Computed values

CuAuSn [Pnma] was studied in a learned potential, quasi-harmonic to first order, on a structure that the potential relaxed and DFT didn't, where its direction-averaged linear CTE at 300 K (MLIP) equals 15.3 ppm/°C, its MLIP-predicted mode-averaged Gruneisen parameter at T = 300 K equals 2.21, its α_V K_T (300 K, ML potential) equals 4.94 MPa/K, its a-axis CTE at 300 K (MLIP) equals 18.0 ppm/°C, its linear thermal expansion coefficient along the b axis at 300 K from a machine-learned potential equals 14.8 ppm/°C and its MLIP-predicted c-axis CTE at 300 K equals 13.1 ppm/°C.